First-principles data

With r²SCAN+U+rVV10, we obtain for MoOBr3 (P21/c) a hole mass (at 2° from the normal to the ab plane) of 3.3 m_e, a hole mass (along b) of 3.4 m_e and a hole mass (at 2° from a) of 31 m_e.

Calculations on CsHgBr3 (P3121) with r²SCAN+rVV10 yield a hole mass (in the ab plane) of 1.2 m_e and a hole mass (along c) of 1.7 m_e.

Calculations on CaAg(CO₃)₂ (#15) with DFT (r2SCAN) yield a hole mass (at 4° from the normal to the ab plane) of 1.3 m_e, a hole mass (at 4° from a) of 3.2 m_e and a hole mass (along b) of 4.6 m_e.

With r²SCAN+rVV10, we obtain for C3H5N9O3 (P21) a hole mass (along b) of 28 m_e, a hole mass (at 29° from the normal to the bc plane) of 30 m_e and a hole mass (at 6° from [10−1]) of 41 m_e.

With r²SCAN+rVV10, we obtain for hexagonal Na₃Sb a hole mass (in the ab plane) of 1.1 m_e and a hole mass (along c) of 3.9 m_e.

Calculations on Ba₂MoO₃F₄ (#9) with DFT (r2SCAN) yield a hole mass (along c) of 4.9 m_e and a hole mass (normal to the bc plane) of 37 m_e.

Calculations on KBe2VF8 (R-3) with r²SCAN+U yield a hole mass (in the ab plane) of 34 m_e.

With r²SCAN+rVV10, we obtain for K₃MoO(SH)S₃ (#31) a hole mass (along a) of 3.6 m_e, a hole mass (along c) of 5.8 m_e and a hole mass (along b) of 15 m_e.

Calculations on C₁₈H₁₅Cl₂NO₃ (#2) with r²SCAN+rVV10 yield a hole mass (along [110]) of 1.4 m_e and a hole mass (at 20° from [1−10]) of 28 m_e.

With r²SCAN+U, we obtain for PbCo₂(HPO₃)₃ (#8) a hole mass (along b) of 5.1 m_e.

With r²SCAN+U, we obtain for TlInUCl₆ (#163) a hole mass (in the ab plane) of 1.2 m_e and a hole mass (along c) of 3.1 m_e.

With DFT (r2SCAN), we obtain for K₂InPu₃O₁₂ (#5) a hole mass (along b) of 6.9 m_e and a hole mass (at 20° from [101]) of 8.8 m_e.

Calculations on ordered K₀.₅Na₁.₅AuBi (#6) with r²SCAN+rVV10 yield a hole mass (along b) of 0.19 m_e, a hole mass (at 19° from the normal to the ab plane) of 0.90 m_e and a hole mass (at 19° from a) of 2.1 m_e.

Calculations on BiCdFeO4 (Cmcm) with r²SCAN+U yield a hole mass (along b) of 0.93 m_e, a hole mass (along c) of 1.3 m_e and a hole mass (along a) of 4.0 m_e.

With DFT (r2SCAN), we obtain for PrNd4N5 (I4) a hole mass (in the ab plane) of 0.59 m_e and a hole mass (along c) of 0.46 m_e.

Calculations on KYAs2O7 (C2) with DFT (r2SCAN) yield a hole mass (at 3° from [10−1]) of 7.0 m_e, a hole mass (at 20° from [101]) of 11 m_e and a hole mass (along b) of 12 m_e.

Calculations on SrMg₂H₆ (#123) with DFT (r2SCAN) yield a hole mass (in the ab plane) of 0.66 m_e and a hole mass (along c) of 0.71 m_e.

With DFT (r2SCAN), we obtain for Ra₂PbThO₆ (#148) a hole mass (in the ab plane) of 1.1 m_e and a hole mass (along c) of 0.94 m_e.

With r²SCAN+rVV10, we obtain for LiSr₂CeSe₄ (#10) a hole mass (along b) of 37 m_e.

Calculations on RbV₂SbO₈ (#12) with DFT (r2SCAN) yield a hole mass (along b) of 1.9 m_e and a hole mass (at 17° from [10−1]) of 4.0 m_e.

With r²SCAN+rVV10, we obtain for BiAuS₂ (#166) a hole mass (in the ab plane) of 1.2 m_e and a hole mass (along c) of 0.40 m_e.

With DFT (r2SCAN), we obtain for NaBa3Y3Si6O20 (Ama2) a hole mass (along c) of 8.5 m_e, a hole mass (along a) of 32 m_e and a hole mass (along b) of 40 m_e.

Calculations on K₂AgU₂Se₆ (#12) with r²SCAN+rVV10 yield a hole mass (along b) of 0.57 m_e and a hole mass (along a) of 3.8 m_e.

Calculations on TlHg₅Cl₁₁ (#12) with r²SCAN+rVV10 yield a hole mass (along c) of 0.38 m_e.